DFT results

crystal; symmetry; case; theory; remark; result
gas-phase reaction BH2N(C(CH3)(NCH(CH3)2))(CH(CH3)2) → BH2N(C(CH3)(NCHCH3))(CH(CH3)2) + CH3; -; -; a collision-limit estimate on PBE0-D3(BJ) with Lindemann falloff; not checked against measurements; log10 of the upper limit to the rate constant in s⁻¹ at 300 °C in 100 Pa of N2 -8.9
CHCCHC(ads) on HfSi(210) (Si-term., b < c < a); -; -; RPBE//rev-vdW-DF2; the same calculation in rev-vdW-DF2 missed its lab check; formation energy ΔE_f with respect to gaseous CH4 and H2 6.43 eV
single Ru adatom on the Ta_0.75Ir_0.25 top layer of Ta(110); -; -; r2SCAN+rVV10; the added element's arrangement is assumed; "adatom–Ta bond length (shortest) at the lowest-barrier diffusion transition state 2.34 angstrom; height above the topmost atom of the clean surface at the saddle point of the lowest-barrier hop 1.78 angstrom; Bader charge at the saddle point for the most favorable hop -0.73 e; adatom local spin magnetic moment, magnitude, by Hirshfeld analysis at the saddle of the minimum-barrier hop 0.00 μB"
Ge4Se3S; P-1; interstitial As, an ordered alloy; G0W0 from r2SCAN + r2SCAN+rVV10 relaxation energies; "a lower state may be missing; a charge may not be stable; not converged with the cell's size; not checked against measurements"; ε(+/3+) − E_v 0.21 eV